Computed values

Task: estimate the r2SCAN meta-GGA result for Nb2VRh (P4/mmm) (+4.5% biaxial strain in the (001) plane, other dimensions held).
Answer: lowest optical phonon at the zone centre (negative if imaginary) 97.82 cm⁻¹